Compound  Symmetry  Method  V/N [Å^3/atom]
Ca2Ni2Ge  C2/c  r2SCAN meta-GGA  18.9
Cu₂MgS₃SiTe  Pmn2₁, #31  MACE-MPA-0 (machine-learned potential)  21.2